## HfF$_4$ surface with ($\bar{1}$11) orientation, ligand transfer F* + SiCl2(CH3)2 → Cl* + SiFCl(CH3)2, which hands Cl to a top Hf atom (originally bonded to 6 F), 1.78 nm² surface cell
rev-vdW-DF2//r2SCAN+rVV10 results
remark: r2SCAN+rVV10 missed its lab check on barriers; a more strongly bound state lies off this path
max_(i<j) (E$_j$ − E$_i$) along the reaction path, including desorption: 0.51 eV

## LaF3(0001), ligand transfer F* + HI → I* + HF, which hands I to a top La atom (originally bonded to 9 F), 1.33 nm² cell
rev-vdW-DF2//r2SCAN+rVV10 results
remark: r2SCAN+rVV10 missed its lab check on barriers; a higher saddle may lie on the way; a lower path may exist; a more strongly bound state lies off this path; other bonds change too; the saddle may be that of another motion
max_(i<j) (E$_j$ − E$_i$) along the reaction path, including desorption: 0.46 eV

## migration of the F atom deeper into PtSi at its Si-terminated (011) surface, axes b < a < c, the most weakly bound atom of an adsorbed layer of 5.1 F atoms/nm² (4 per cell), with the others left on the surface, from its most stable site up to 2.37 Å deep to that 2.37 to 4.73 Å deep
r2SCAN+rVV10 on rescaled rev-vdW-DF2 geometries results
remark: not checked against measurements
overall energy barrier without zero-point correction: 2.07 eV

## AlN(10$\bar{1}$0) passivated with one NH$_2$ group per top-layer Al and one H atom per top-layer N, reaction N-H* + N-Al(NH2)2* → (N)2Al(NH2)* + NH3 (condensation; following N-H* + AlMe3 → N-AlMe2* + CH4 and then N-AlMe2* + NH3 → N-AlMe(NH2)* + CH4 and then N-AlMe(NH2)* + NH3 → N-Al(NH2)2* + CH4; the grafted Al is bonded to one N and one NH2 of the surface), 0.93 nm² supercell
HSE06-D3(BJ)//r2SCAN+rVV10 results
remark: not checked against measurements; may be largely strain; the path ends above the lowest product, and the step's own rise may be far lower
effective activation barrier E$_{eff}$ (maximum height of any state above any preceding state, desorption included): 2.68 eV

## glassy AlOF, ligand transfer F* + Zn(CH3)2 → CH3* + ZnF(CH3), which hands CH3 to a top Al atom (originally bonded to 4 F and 2 O), 1.39 nm² surface cell
RPBE//r2SCAN+rVV10 results
remark: r2SCAN+rVV10 missed its lab check on barriers; a higher saddle may lie on the way; a lower path may exist; a more strongly bound state lies off this path; one site of one small amorphous model; the barrier may be largely the molecule's release from another site; the starting site has a lower form
max_(i<j) (E$_j$ − E$_i$) along the reaction path, including desorption: 1.72 eV

## migration of the B atom deeper into NiAl at its Al-terminated (100) surface, B coverage 1.5 × 10¹⁴ cm⁻², on-surface → subsurface (to 2.15 Å depth), lowest-energy site for each
RPBE on rescaled rev-vdW-DF2 geometries results
remark: not checked against measurements; the saddle leads to a state with a displaced host atom
overall energy barrier without zero-point correction: 2.18 eV

## α-AlF3(01-12) at its fivefold site, ligand transfer F* + AlCl(CH3)2 → Cl* + AlF(CH3)2, which hands Cl to a top Al atom (originally bonded to 5 F; already with 2 Cl in place of as many F), 1.92 nm² cell
ωB97M-V//r2SCAN+rVV10 results
remark: r2SCAN+rVV10 missed its lab check on barriers; a higher saddle may lie on the way; a lower path may exist; other bonds change too; the barrier may be largely the molecule's release from another site; the ligand ends on another atom
max_(i<j) (E$_j$ − E$_i$) along the reaction path, including desorption: 2.73 eV

## hydroxylated m-HfO$_2$($\bar{1}$11) with 2.3 terminal and 2.3 bridging OH groups per nm², reaction O-H* + O-Hf(OtBu)3* → (O)2Hf(OtBu)2* + tBuOH (later ligand exchange; following O-H* + Hf(OtBu)4 → O-Hf(OtBu)3* + tBuOH; the grafted Hf is bonded to two O of the surface), 1.31 nm² surface cell
RPBE//r2SCAN+rVV10 results
remark: r2SCAN+rVV10 missed its lab check on barriers; a higher saddle may lie on the way; a lower path may exist; may be largely strain; other bonds change too; the saddle may be that of another motion
ΔE‡_overall, largest rise from any state to a subsequent one, desorption step included: 1.21 eV

## outward N diffusion at Al$_3$Ti(110) (Al-terminated), 1.4 nitrogen atoms per square nanometer, reaching the best surface site from the best buried site no deeper than 2.15 Å
rev-vdW-DF2 results
remark: not checked against measurements
overall energy barrier without zero-point correction: 0.99 eV
ZPE correction to E$_a$: -0.02 eV
pre-exponential factor k$_0$ of the rate coefficient at 300 °C: 5.6e+12 s⁻¹

## F-covered amorphous SiO$_2$ (4.1 F atoms/nm²), ligand transfer F* + Ga(NMe2)3 → NMe2* + GaF(NMe2)2, which hands NMe2 to a top Si atom (originally bonded to 3 O and 1 F), 1.45 nm² surface cell
rev-vdW-DF2//r2SCAN+rVV10 results
remark: r2SCAN+rVV10 missed its lab check on barriers; a lower path may exist; one patch of a glass that a learned potential made; other bonds change too; the saddle may be that of another motion; the surface is metastable, as it has a lower form
max_(i<j) (E$_j$ − E$_i$) along the reaction path, including desorption: 0.96 eV

## H-terminated Si(100)-(2×1) with one H per dimer atom, reaction Si-H* + Fe(iPr-amd)2 → Si-Fe(iPr-amd)* + HiPr-amd (ligand exchange on a hydrogen-ended surface; iPr-amd = N,N'-diisopropylacetamidinato), 1.18 nm² surface cell
r2SCAN+rVV10 results
remark: not checked against measurements
ΔE‡_overall, largest rise from any state to a subsequent one, desorption step included: 1.52 eV

## outward diffusion of O at the Ni/Si-terminated NiSi(010) surface, axes b < a < c, the most weakly bound atom of an adsorbed layer of 10.4 O atoms/nm² (6 per cell), with the others left on the surface, from its most stable site 2.15 to 4.3 Å deep to that up to 2.15 Å deep
r2SCAN+rVV10 on rescaled rev-vdW-DF2 geometries results
remark: not checked against measurements
overall energy barrier without zero-point correction: 0.36 eV

## upward diffusion of subsurface fluorine at the Co/Si-terminated (110) facet of CoSi$_2$, 1.2 fluorine atoms per square nanometer, reaching the best surface site from the best buried site no deeper than 2.15 Å
BEEF-vdW on rescaled rev-vdW-DF2 geometries results
remark: not checked against measurements
overall energy barrier without zero-point correction: 0.20 eV

## outward diffusion of B at the Al/Co-terminated CoAl(110) surface, 1.5 B atoms/nm², from its most stable site up to 2.15 Å deep to that on the surface
r2SCAN+rVV10 on rescaled rev-vdW-DF2 geometries results
remark: not checked against measurements; the slab may have a lower magnetic state; run without spin, though it may be magnetic; a host atom moved far off its site
overall energy barrier without zero-point correction: 1.21 eV

## Ge(111), with one H on each top Ge atom, etch step (*Ge)3GeH + F(g) → (*Ge)3Ge• + HF(g) (F• taking H), 1.25 nm² cell
r2SCAN+rVV10 results
remark: this method missed its lab check on barriers; a lower path may exist; a state is metallic, and so sensitive to the k-mesh; no saddle was found; semilocal DFT tends to lower or remove radicals' barriers
ΔE$_{overall}$ (maximum of later-state minus earlier-state energy, incl. desorption): 0.12 eV

## surface-fluorinated wurtzite ZnO(10$\bar{1}$0), θ(F) = 11.9 nm⁻², ligand transfer F* + ZrCl4 → Cl* + ZrFCl3, which hands Cl to a top Zn atom (originally bonded to 4 F and 1 O), 1.34 nm² surface cell
RPBE//r2SCAN+rVV10 results
remark: r2SCAN+rVV10 missed its lab check on barriers; a higher saddle may lie on the way; a more strongly bound state lies off this path; the surface is metastable, as it has a lower form
max_(i<j) (E$_j$ − E$_i$) along the reaction path, including desorption: 0.25 eV

## migration of the S atom deeper into Al$_3$Ta at its Al-terminated (110) surface, 1.4 S nm⁻², incorporation from the most stable surface site into the most stable subsurface site (2.15–5 Å deep)
rev-vdW-DF2 results
remark: not checked against measurements; the saddle leads to a state with a displaced host atom
overall energy barrier without zero-point correction: 6.00 eV
ZPE correction to E$_a$: -0.01 eV
pre-exponential factor k$_0$ of the rate coefficient at 300 °C: 3.3e+12 s⁻¹

## upward diffusion of subsurface hydrogen at the Si/Ti-terminated (210) facet of TiSi, axes b < c < a, 1.0 H atoms/nm², from its most stable site 2.15 to 4.3 Å deep to that up to 2.15 Å deep
r2SCAN+rVV10 on rescaled rev-vdW-DF2 geometries results
remark: not checked against measurements
overall energy barrier without zero-point correction: 0.67 eV

## inward diffusion of F at the Al/Ru-terminated RuAl(110) surface, the most weakly bound atom of an adsorbed layer of 5.3 F atoms/nm² (4 per cell), with the others left on the surface, from its most stable site on the surface to that up to 2.15 Å deep
BEEF-vdW on rescaled rev-vdW-DF2 geometries results
remark: not checked against measurements
overall energy barrier without zero-point correction: 4.19 eV

## amorphous Al2O3 with 7.2 F per nm², ligand transfer F* + Zn(CH3)2 → CH3* + ZnF(CH3), which hands CH3 to a top Al atom (originally bonded to 2 O and 2 F), 1.11 nm² cell
rev-vdW-DF2//r2SCAN+rVV10 results
remark: r2SCAN+rVV10 missed its lab check on barriers; a more strongly bound state lies off this path; one patch of a glass that a learned potential made; the surface is metastable, as it has a lower form
max_(i<j) (E$_j$ − E$_i$) along the reaction path, including desorption: 1.42 eV

## inward diffusion of N at the Si-terminated C49-TiSi2(021) surface, axes a < c < b, 1.2 N atoms/nm², from its most stable site on the surface to that up to 2.37 Å deep
rev-vdW-DF2 results
remark: not checked against measurements; the real surface would probably be partly covered by its own adatoms
overall energy barrier without zero-point correction: 2.48 eV
ZPE correction to E$_a$: -0.02 eV
pre-exponential factor k$_0$ of the rate coefficient at 300 °C: 5.8e+12 s⁻¹

## inward hopping of Cl at the Ru (0001) facet, 1.7 Cl nm⁻², incorporation from the most stable surface site into the most stable subsurface site (2.15–4.3 Å deep)
RPBE on rescaled rev-vdW-DF2 geometries results
remark: not checked against measurements; the saddle leads to a state with a displaced host atom
overall energy barrier without zero-point correction: 8.95 eV

## outward diffusion of F at the Rh(111) surface, the most weakly bound atom of an adsorbed layer of 5.3 F atoms/nm² (3 per cell), with the others left on the surface, from its most stable site 2.15 to 4.3 Å deep to that on the surface
RPBE on rescaled rev-vdW-DF2 geometries results
remark: not checked against measurements; a host atom moved far off its site; metastable, as a structure with a displaced host atom lies lower; a lower route may have been missed
overall energy barrier without zero-point correction: 0.87 eV

## hydroxylated c-In$_2$O$_3$(111) (bixbyite) with 3.4 bridging OH per nm², etch step *In + *OH + HF(g) + NH3(g) → *In-F + H2O(g) + NH3(g) (HF turning OH into H2O, with NH3 as the proton's relay), 1.78 nm² surface cell
rev-vdW-DF2//r2SCAN+rVV10 results
remark: not checked against measurements; a better way to the gas may need less; a higher saddle may lie on the way; includes a rearrangement after desorption; the barrier may be largely the molecule's release from another site; the saddle covers only a later part of the step
ΔE$_{overall}$ (maximum of later-state minus earlier-state energy, incl. desorption): 1.91 eV